First-principles data

- VNbO4 in Pmmm, #47, (001)-plane biaxial strain: +0.5%: DFT-PBE lattice constant a 2.991 Å, lattice constant b 6.723 Å, lattice constant c 6.715 Å, density 5.112 g/cm³, mean distance to the nearest neighbour 1.997 Å, shortest distance from O to its first shell of neighbours 1.989 Å
- RbCoNiF6 in Imma, #74: PBE+U lattice constant a 7.277 Å, lattice constant b 7.353 Å, lattice constant c 10.26 Å
- YCo2NiO6 in Cmcm, #63: PBE+U lattice constant a 7.725 Å, lattice constant b 10.25 Å, lattice constant c 5.823 Å
- Ti2TaVS8 in Cmm2, #35, (100)-plane biaxial strain: +0.5%: DFT-PBEsol lattice constant a 8.198 Å, lattice constant b 8.311 Å, lattice constant c 6.633 Å, density 4.293 g/cm³, mean distance to the nearest neighbour 2.336 Å, shortest distance from V to its first shell of neighbours 2.286 Å
- K4BiVCl12 in R-3m: DFT-PBEsol lattice constant a 7.044 Å, lattice constant c 34.22 Å, density 2.851 g/cm³, mean distance to the nearest neighbour 2.661 Å
- TiWO5 in Pmn2_1, #31, (100)-plane biaxial strain: +0.75%: DFT-PBE lattice constant a 3.797 Å, lattice constant b 3.948 Å, lattice constant c 12.79 Å, density 5.400 g/cm³, mean distance to the nearest neighbour 1.815 Å, shortest distance from W to its first shell of neighbours 1.772 Å
- Li2FeNi3O8 in R-3m, +0.75% biaxial strain in the (0001) plane: DFT (LDA) lattice constant a 5.647 Å, lattice constant c 13.56 Å, density 4.973 g/cm³, mean distance to the nearest neighbour 1.875 Å, shortest distance from O to its first shell of neighbours 1.863 Å, longest distance from O to its first shell of neighbours 1.918 Å
- ordered Sn0.75Ge0.25Te in R3m, #160: DFT-PBEsol lattice constant a 8.760 Å, lattice constant c 10.83 Å, density 6.503 g/cm³, mean distance to the nearest neighbour 2.959 Å, shortest distance from Te to its first shell of neighbours 2.864 Å, longest distance from Te to its first shell of neighbours 3.365 Å